Computed values

Calculations on TaCl₄ (space group C2/m) with r²SCAN+rVV10 yield a mean on-site interatomic force constant (IFC) for Ta of 322 N/m and a mean on-site interatomic force constant (IFC) for Cl of 113 N/m.
Calculations on Cs₂NaAgF₆ (space group Fm3̄m) with DFT (r2SCAN) yield a mean on-site interatomic force constant (IFC) for Cs of 46 N/m, a mean on-site interatomic force constant (IFC) for Na of 45 N/m, a mean on-site interatomic force constant (IFC) for Ag of 349 N/m and a mean on-site interatomic force constant (IFC) for F of 75 N/m.
With DFT (r2SCAN), we obtain for Ba₅Al₅Pb (space group P6̄m2) a mean on-site interatomic force constant (IFC) for Ba of 46 N/m, a mean on-site interatomic force constant (IFC) for Al of 72 N/m and a mean on-site interatomic force constant (IFC) for Pb of 40 N/m.
Calculations on AgMnSe₂ (space group R3m) with DFT (r2SCAN) yield a mean on-site interatomic force constant (IFC) for Ag of 43 N/m, a mean on-site interatomic force constant (IFC) for Mn of 101 N/m and a mean on-site interatomic force constant (IFC) for Se of 90 N/m.
With DFT (r2SCAN), we obtain for Sr₂Sc₂(B₂O₅)(BO₃)₂ (space group P1̄) a mean on-site interatomic force constant (IFC) for Sr of 116 N/m, a mean on-site interatomic force constant (IFC) for Sc of 265 N/m, a mean on-site interatomic force constant (IFC) for B of 610 N/m and a mean on-site interatomic force constant (IFC) for O of 327 N/m.
With r²SCAN+rVV10, we obtain for aurivilliusite (Hg₂OI) a mean on-site interatomic force constant (IFC) for Hg of 134 N/m, a mean on-site interatomic force constant (IFC) for O of 154 N/m and a mean on-site interatomic force constant (IFC) for I of 37 N/m.
Calculations on MnAl₂O₄ (space group Imma) with r²SCAN+U yield a mean on-site interatomic force constant (IFC) for Mn of 213 N/m, a mean on-site interatomic force constant (IFC) for Al of 313 N/m and a mean on-site interatomic force constant (IFC) for O of 243 N/m.
With DFT (r2SCAN), we obtain for Ba₂SrUO₆ (space group P2₁/c) a mean on-site interatomic force constant (IFC) for Ba of 91 N/m, a mean on-site interatomic force constant (IFC) for Sr of 137 N/m, a mean on-site interatomic force constant (IFC) for U of 652 N/m and a mean on-site interatomic force constant (IFC) for O of 130 N/m.
Calculations on LuScO3 (space group P63cm) with DFT (r2SCAN) yield a mean on-site interatomic force constant (IFC) for Lu of 218 N/m, a mean on-site interatomic force constant (IFC) for Sc of 301 N/m and a mean on-site interatomic force constant (IFC) for O of 188 N/m.
With DFT (r2SCAN), we obtain for Wadsley–Roth Nb₁₂WO₃₃ a mean on-site interatomic force constant (IFC) for Nb of 489 N/m, a mean on-site interatomic force constant (IFC) for W of 1037 N/m and a mean on-site interatomic force constant (IFC) for O of 227 N/m.
With DFT (r2SCAN), we obtain for Pd2MnSn (space group Fm-3m) a mean on-site interatomic force constant (IFC) for Pd of 69 N/m, a mean on-site interatomic force constant (IFC) for Mn of 92 N/m and a mean on-site interatomic force constant (IFC) for Sn of 132 N/m.
With DFT (r2SCAN), we obtain for Na₅Hf₂F₁₃ (space group C2/m) a mean on-site interatomic force constant (IFC) for Na of 52 N/m, a mean on-site interatomic force constant (IFC) for Hf of 520 N/m and a mean on-site interatomic force constant (IFC) for F of 121 N/m.
Calculations on Mn₂ZrGe₄O₁₂ (space group P4/nbm) with r²SCAN+U yield a mean on-site interatomic force constant (IFC) for Mn of 144 N/m, a mean on-site interatomic force constant (IFC) for Zr of 331 N/m, a mean on-site interatomic force constant (IFC) for Ge of 559 N/m and a mean on-site interatomic force constant (IFC) for O of 266 N/m.
With DFT (r2SCAN), we obtain for KYP₂O₇ (space group P2₁/c) a mean on-site interatomic force constant (IFC) for K of 26 N/m, a mean on-site interatomic force constant (IFC) for Y of 259 N/m, a mean on-site interatomic force constant (IFC) for P of 1033 N/m and a mean on-site interatomic force constant (IFC) for O of 355 N/m.
Calculations on paulmooreite (Pb₂As₂O₅) with DFT (r2SCAN) yield a mean on-site interatomic force constant (IFC) for Pb of 111 N/m, a mean on-site interatomic force constant (IFC) for As of 399 N/m and a mean on-site interatomic force constant (IFC) for O of 184 N/m.
With DFT (r2SCAN), we obtain for CsIOF₄ (space group Pnma) a mean on-site interatomic force constant (IFC) for Cs of 27 N/m, a mean on-site interatomic force constant (IFC) for I of 650 N/m, a mean on-site interatomic force constant (IFC) for O of 278 N/m and a mean on-site interatomic force constant (IFC) for F of 97 N/m.